Calculated properties

According to DFT (r2SCAN), a Si dangling bond (backed by two Si and one O) near the interface of SiO2 on Si(001) (model 3) (0.7 Å into the Si from interface 2, total charge 0, reaction: Si-H → H in one of that atom's back bonds) (remark: one path at one site in one model; the same calculation in HSE06 missed its lab check) has a forward barrier of 1.87 eV, a reverse barrier of 0.04 eV and a reaction energy (final less initial state) of 1.83 eV. At the DFT (r2SCAN) level, a defect-free Si-O bonding site near the interface of an a-SiO2 film on a-InGaZnO4 (model 2) (2.1 Å into the amorphous SiO2 from interface 1, total charge 0, reaction: Si-O + NH3 → Si-NH2 + H-O) (remark: one path at one site in one model; may include a change elsewhere in the stack; not checked against measurements) shows a forward barrier of 1.91 eV, a reverse barrier of 1.26 eV and a reaction energy (final less initial state) of 0.65 eV. According to DFT (r2SCAN), a near-interface dangling-bond defect on a C atom bonded to three Si atoms, in SiO2 on the polar (0001)/(000-1) surfaces of 4H-SiC (0.8 Å into the 4H-SiC from interface 2, the C face, (000-1), of 4H-SiC against SiO2, total charge 0, reaction: C• + H2 → C-H + H) (remark: one path at one site in one model; the same calculation in HSE06 missed its lab check) has a forward barrier of 0.16 eV.